Simulation summary

HfZrO4 (space group Cmmm), Be on Hf's site / r²SCAN (remark: this charge state isn't settled) / dNN(Be–O) at q = +2: 1.59 Å / displacement of Be from the lattice site in charge state +2: 0.85 Å / dNN(Be–O) at q = +1: 1.57 Å / displacement of Be from the lattice site in charge state +1: 1.16 Å